DFT results

We ran r2SCAN on LiRuBr4 [I-4] (remark: doubtful: a missing or small moment may come from starting with too little spin, or none) and found that its magnetization M is 0.17 μ_B/atom. When KNaZn2Sb2 [P-3m1, no. 164] is calculated with PET-OMat-S (machine-learned potential), the Hill shear modulus is 18.33 GPa, the Young's modulus (Voigt–Reuss–Hill average) is 44.15 GPa, the elastic stiffness coefficient c11 is 87.19 GPa, the elastic stiffness coefficient c12 is 23.95 GPa, the elastic stiffness coefficient c13 is 4.95 GPa and the elastic stiffness coefficient c33 is 26.26 GPa. We ran PET-MAD-S 1.6 (machine-learned potential) on Be2PbS3 [P-3m1] and found that its volume is 16.4 Å^3/atom. We ran r2SCAN+SOC on Sc2Zr3Zn2 [R3m, no. 160] (remark: doubtful: the average over energy may be far from the value at the Fermi level itself, and can even change the other way) and found that its mean density of states in a window of roughly ±0.2 eV centred on E_F is 0.509 states/eV per atom.